transition-state theory on r2SCAN+rVV10 (no better than guessing on published processes) gives the initial uptake of MoOF4 with no inhibitor on bare Mo(110) surface versus a methylated amorphous SiO2 surface used to model SiOCH, with 2.8 Si-CH3 and 1.4 OH per nm² (partial pressure of the precursor: 10 Pa) (remark: this method missed its lab check on sticking probabilities; first steps on ideal surfaces, not a film's selectivity; one patch of a glass that a learned potential made; the slab may have a lower form; this approach missed its lab check on selectivity; uptake on Mo(110) may be too high) a base-10 logarithm of the uptake rate on Mo(110) relative to SiOCH at 250 °C of 4.1, a base-10 logarithm of the uptake rate on Mo(110) relative to SiOCH at 400 °C of 4.2 and a base-10 logarithm of the uptake rate on Mo(110) relative to SiOCH at 550 °C of 4.2.